F adatom overlayer on Rh(111), 1.01 nm² cell by rev-vdW-DF2 (remark: at best metastable in rev-vdW-DF2; may be far too high, as forms that rebuild the surface were set aside) → work function at a coverage of 19.9 per nm² 8.54 eV, average net Bader charge on each adsorbate at 19.9 nm^-2 -0.44 e
F adatom overlayer on Mo(111), 1.2 nm² cell by rev-vdW-DF2 (remark: the surface itself rearranges; at best metastable in rev-vdW-DF2; may be far too high, as forms that rebuild the surface were set aside) → work function at a coverage of 21.6 per nm² 7.27 eV, average net Bader charge on each adsorbate at 21.6 nm^-2 -0.62 e
H adlayer on the Al-terminated NiAl(100) surface, 1.0 nm² cell by rev-vdW-DF2 → work function at a coverage of 14.1 per nm² 6.38 eV, average net Bader charge on each adsorbate at 14.1 nm^-2 -0.62 e, work function at a coverage of 16.1 per nm² 6.30 eV, average net Bader charge on each adsorbate at 16.1 nm^-2 -0.61 e, work function at a coverage of 20.1 per nm² 6.07 eV, average net Bader charge on each adsorbate at 20.1 nm^-2 -0.61 e
initially bare W(110), after adsorbing 1.2 Cl per nm², 0.85 nm² cell by rev-vdW-DF2//r2SCAN+rVV10 (remark: r2SCAN+rVV10 missed its lab check on level shifts) → electron work function 4.84 eV, shift in work function (ΔΦ) caused by the surface modification -0.16 eV
F/Ru(0001) with 11.9 F atoms nm⁻² adsorbed on the originally clean surface, 0.76 nm² cell by r2SCAN+rVV10 (remark: this method missed its lab check on level shifts) → electron work function 7.43 eV, shift in work function (ΔΦ) caused by the surface modification 2.35 eV
H adatom overlayer on Ir(211), 1.09 nm² cell by rev-vdW-DF2 → work function at a coverage of 0.9 per nm² 5.58 eV, average net Bader charge on each adsorbate at 0.9 nm^-2 -0.16 e, work function at a coverage of 5.5 per nm² 5.71 eV, average net Bader charge on each adsorbate at 5.5 nm^-2 -0.14 e, work function at a coverage of 9.1 per nm² 5.60 eV, average net Bader charge on each adsorbate at 9.1 nm^-2 -0.12 e
clean Cu(111) surface, inhibitor layer of phenol (bound by phenol → C6H5O* + ½ H2), 1.48 nm² cell, 0.7 molecules per nm² by r2SCAN+rVV10 → workfunction 4.50 eV
CH3C adlayer/ε-TaN(10-11) (N-terminated), 1.12 nm² cell by rev-vdW-DF2 (remark: the surface itself rearranges; lies above a mixture of thinner and denser layers in rev-vdW-DF2) → work function at a coverage of 8.0 per nm² 3.45 eV, average net Bader charge on each adsorbate at 8.0 nm^-2 -0.44 e
an adlayer of atomic F on Co/Si-terminated CoSi(100), 1.17 nm² cell by rev-vdW-DF2 (remark: the surface itself rearranges; at best metastable in rev-vdW-DF2) → work function at a coverage of 7.7 per nm² 6.50 eV, average net Bader charge on each adsorbate at 7.7 nm^-2 -0.83 e
RuAl (Pm-3m), free-standing (100) nanofilm (thickness 0.75 nm), 5 atomic layers, both faces Al-terminated by PBEsol on rescaled r2SCAN geometries (remark: this method missed its lab check on elements' work functions) → Φ 3.16 eV
CoSi2 (Fm-3m), free-standing (110) nanofilm (thickness 3.01 nm), 16 atomic layers by PBEsol on rescaled r2SCAN geometries (remark: this method missed its lab check on elements' work functions) → Φ 4.95 eV
atomic O adlayer on the Si/Ti-terminated C54-TiSi2(131) surface (a < b < c), 1.11 nm² cell by rev-vdW-DF2 (remark: the surface itself rearranges; at best metastable in rev-vdW-DF2; may be far too high, as forms that rebuild the surface were set aside) → work function at a coverage of 16.3 per nm² 4.98 eV, average net Bader charge on each adsorbate at 16.3 nm^-2 -1.51 e